Simulation summary

formula & space group & system & functional & remark & result \\
\hline
the Ti vacancy on Si/Ti-terminated Mn5Si3-type Ti5Si3(10-10) & - & ideal cut, lowest-energy termination & RPBE & not checked against measurements; uses lower magnetic states in which it wasn't relaxed & E_form^eff (T = 300 °C, vs. bulk crystal at exact stoichiometry) 1.43 eV \\
gas-phase reaction WCl3(NMe2)3 → WCl3(NMe2)2 + NMe2 & - & - & a collision-limit estimate on CCSD(T)//PBE0-D3(BJ) & not checked against measurements & upper bound on log10(k∞/s⁻¹) at 200 °C -4.3; upper bound on log10(k∞/s⁻¹) at 300 °C 0.0; upper bound on log10(k∞/s⁻¹) at 400 °C 3.0 \\
aqueous cleavage of the Si-H bond of Si(AsH2)(SiH3)(OH)-H (a cluster model of silicon with arsenic) by water & - & 3 further explicit waters, in pure water, associative path & ωB97M-V/SMD//B3LYP-D4 & this method missed its lab check & electronic energy ΔE of the prereaction complex referenced to the free reactants -30.8 kJ/mol; relative electronic energy of TS1 (Si–O formation and 2 H transfers, separated reactants taken as zero) 51.0 kJ/mol; ΔE_elec of the intermediate (adduct) vs. separated reactants 47.5 kJ/mol; electronic energy of the second transition state (Si–H bond breaking with hydrogen transfer) with respect to the isolated reactants 61.8 kJ/mol; ΔEel(separated reactants → product complex) -88.2 kJ/mol \\
NO adsorbed on the Ni/Si-terminated NiSi(111) surface & - & - & r2SCAN+rVV10//rev-vdW-DF2 & the same calculation in rev-vdW-DF2 missed its lab check & ΔE_ads (negative for stable adsorption) -2.98 eV; formation energy E_f with respect to gaseous NH3, H2O and H2 1.47 eV \\
lone Rh adatom at an A-type step edge on the Rh(111) surface & - & - & RPBE & - & energy change on moving from the terrace to the foot of the step -1.030 eV \\
hydroxylated α-Al2O3 (0001) facet with bridge-bonded OH at a surface concentration of 15.3/nm² & - & F atom (in F4HMoO; bonded to Mo) of the adsorbed product of the step O-MoF5* + H2O → O-MoF4(OH)* + HF (earlier: MoF6 binds at O-H and loses F as HF), coverage 0.73 per nm² & r2SCAN+rVV10 & the product may have lower forms & F–Mo bond length 1.90 angstrom; height h above the top non-H atom of the adsorbate-free slab 4.2 angstrom \\
InGaZnO4 & P2/m & Li on Zn's site next to interstitial H, with its cations ordered, in its lowest form at each charge & r2SCAN & not checked against measurements & relaxation volume in charge state 0 -0.2 Å3; formation energy sensitivity to equibiaxial tensile strain in the (001) plane for the defect with charge 0, ∂E_form/∂ε 27 meV/%; strain derivative of the defect formation energy under uniaxial tension along [100], charge state 0 2 meV/% \\
amorphous In-Ga-Zn oxide (In:Ga:Zn = 4:2:3) & - & In atom (bonded to 6 O; 2.85 Å from the defect) at interstitial H (charge +1; as a hydroxyl; nearest metals Zn at 2.3 Å, Zn at 2.4 Å, In at 2.7 Å, In at 2.8 Å and Ga at 2.9 Å) & LAK on r2SCAN geometries & such values missed their lab check, which had only other elements; a learned potential made the glass; the structure isn't a minimum in HSE06; includes a lasting rearrangement of the glass & quadrupole coupling constant C_Q of ¹¹⁵In 207 MHz \\
a single Ti adatom at an A step (with a square microfacet) of Ni(111) & - & - & r2SCAN+rVV10 & - & energy change on moving from the terrace to the foot of the step -1.019 eV \\
β-silicon nitride & - & B diffusing interstitially, path: the lowest for long-range travel along one line, charge -1 & PBEsol & a rival form or path lies close; not checked against measurements & lowest principal value of the elastic dipole difference, saddle point minus orientation-averaged ground state (positive = expansive) -19.9 eV; intermediate principal component of the activation elastic dipole, saddle point minus orientation-averaged ground state (positive if it expands the crystal) 10.4 eV; largest principal value of the saddle-point elastic dipole tensor relative to the orientationally averaged ground-state dipole tensor (positive for lattice expansion) 24.3 eV \\
amorphous SiO2 surface bearing 4.1 OH groups per nm² & - & inhibitor layer of 1,3-diisopropylimidazol-2-ylidene (bound by IiPr + H* → C9H17N2*), 1.45 nm² cell & ωB97M-V//r2SCAN+rVV10 & r2SCAN+rVV10 missed its lab check on layers' densities and losses; one more molecule would fit; one patch of a glass that a learned potential made; the slab has a lower form & areal density at saturation (limit: no sites left, or further molecules bound more than 0.6 eV less strongly than the first) 0.7 molecules per nm² \\
elementary step MoO2(CH3)Cl* + * → MoO2Cl* + CH3* on Mo(321) & - & - & r2SCAN+rVV10//rev-vdW-DF2 & this method puts whole depositions too far uphill & energy of reaction with all species adsorbed separately -0.61 eV \\
reaction HCl* → Cl* + H* on Si-terminated C54-TiSi2(111) precovered with 7.3 Cl per nm² & - & 1.36 nm² cell & optB88-vdW//rev-vdW-DF2 & the same calculation in rev-vdW-DF2 missed its lab check on clean surfaces' barriers; the layer has a lower arrangement that the search missed; the surface itself rearranges; counts from the reactant's rearranged layer; the top may be too high, as its layer is in a higher form than the reactant's; may include a further rebuilding of the surface & Ea,app (from the gas-phase reactant) 0.01 eV; TS energy shift, covered minus clean surface, gas-referenced 0.16 eV \\
wz-GaN:Sc (41.7 at.% of cations) with Sc in unbroken [0001] columns & - & stress-free, Ga28Sc20N48 cell & LDA & the same calculation in HSE06 missed its lab check & calculated bandgap energy (counting any defect levels) 2.87 eV \\
a Si vacancy near the interface of SiO2 on the polar faces of 4H-SiC (model 4) & - & 3.8 Å into the 4H-SiC from interface 2, the C face, (000-1), of 4H-SiC against SiO2, at a site bonded to 4 C, Fermi level at the VBM of 4H-SiC, against Si & HSE06 & one site in one model; the defect moves or rebonds away from this site; not checked against measurements & E^f (q = +2) 4.16 eV; E^f (q = +1) 5.43 eV; E^f (q = 0) 7.43 eV \\
amorphous indium gallium zinc oxide with an atomic ratio of In:Ga:Zn = 3:1:2 & - & O atom (bonded to 1 In, 1 Ga and 2 Zn; 3.94 Å from the defect) at an O vacancy holding one H (charge -1; as H on metal; the missing O was bonded to 4 In; nearest metals In at 1.9 Å, In at 2.0 Å, In at 2.3 Å, In at 2.3 Å and Ga at 3.5 Å) & LAK on r2SCAN geometries & such values missed their lab check; a learned potential made the glass; metals trap two of the electrons, and in HSE06 such forms are almost never as stable as charge +1 & ¹⁷O NMR quadrupolar coupling parameter C_Q -2.28 MHz \\
Al(Me-amd)(CH3)2 adsorbed on Al-terminated RuAl(100) & - & Me-amd: N,N'-dimethylacetamidinate & detailed balance with unit sticking on optB88-vdW//rev-vdW-DF2 & the same calculation in rev-vdW-DF2 missed its lab check on binding energies & log10 of the desorption rate constant in s⁻¹ at 200 °C 2.5; log10 of the desorption rate constant in s⁻¹ at 300 °C 6.0; log10 of the desorption rate constant in s⁻¹ at 400 °C 8.5 \\
O_i point defect near the interface of a-SiO2 on a-InGaZnO4 & - & 1.1 Å into the amorphous InGaZnO4 from interface 2, bonded to 3 In at charge +2, bonded to 1 Ga + 2 Zn at charge -2 & HISS & one site in one model; the defect moves or rebonds away from this site; the same calculation in HSE06 missed its lab check & Et − Ev (+1/0), a-InGaZnO4 1.66 eV \\
process MoF4Cl2(g) + e⁻ → MoF4Cl(g) + Cl⁺(g) + 2e⁻ & - & - & B2GP-PLYP-D3(BJ)//ωB97X-D3(BJ) & not checked against measurements & thermodynamic threshold energy at 0 K 14.84 eV \\
CH2CH2CHCHCH ring adsorbed on Ir(111) & - & - & rev-vdW-DF2 & - & net QTAIM charge on the adsorbate -0.13 e; work-function difference between the surface with and without the adsorbate, one adsorbate per 1.03 nm² -0.77 eV; wavenumber of the stiffest harmonic adsorbate mode 2982 cm⁻¹ \\
Zn,Mo-codoped polar orthorhombic ZrO2 (Pca2₁) with 3.12% Zn and 3.12% Mo on the cation sites & - & stress-free, one quasi-random Zr30ZnMoO64 cell & r2SCAN & not checked against measurements & ⟨ε∞⟩ 5.14 \\
interstitial N at the coincidence interface of tetragonal MoSi2(110) with N-terminated TiN(111) & - & one solute atom per 0.71 nm², matched at 4:9 surface cells, rotated by 0.1°, TiN strained by 0.9% and 0.6% & RPBE & not checked against measurements; an idealized interface, with no sites tried inside the TiN & ground-state-site segregation energy from an interstitial site in bulk MoSi2 (negative if energetically favourable) -2.94 eV \\
the product complex of the gas-phase ligand exchange BBr3 + AlH(CH3)2 → BHBr2 + Al(CH3)2Br & - & singlet & r2SCAN-D4//ωB97X-D3(BJ) & not checked against measurements & enthalpy relative to the separated reactants at 298 K -160.8 kJ/mol \\
amorphous indium-gallium oxide (3:1 In:Ga) & - & In atom (with a share of the trapped electrons; neighbours O at 2.12, 2.22, 2.24, 2.27 and 2.61 Å; nearest metal In at 2.79 Å; 5.37 Å from the defect) at an O vacancy holding one H (charge -1; as H on metal; the missing O was bonded to 3 In and 1 Ga; nearest metals Ga at 1.6 Å, In at 2.3 Å, In at 2.6 Å, In at 3.0 Å and In at 3.6 Å) & r2SCAN & such values missed their lab check, which had only other elements; a learned potential made the glass; it may ionize in a larger cell; metals trap two of the electrons, and in HSE06 such forms are almost never as stable as charge +1 & quadrupole coupling constant C_Q of ¹¹⁵In -154 MHz; electric field gradient asymmetry parameter 0.54 \\